Computed values

Cd impurity in 700-nm-thick Ga₁₅In₂₁N₃₆ with a doping concentration of 1 × 10¹⁷ cm⁻³ | drift-diffusion with HSE06 capture coefficients and PBE+U band edges corrected to HSE06 | solar efficiency: 24.6 %